Calculated properties

At the r2SCAN level, VCrRh [P4/nmm] shows an unscreened Drude ħω_p of 3.66 eV, a lowest principal unscreened plasma frequency of 1.46 eV, a lowest plasmon energy of 11.43 eV, a percentage of solar radiation absorbed by an opaque slab of 38 %, a T_vis of a 10 nm film of 12 % and a width of the hyperbolic region of 0.00 eV.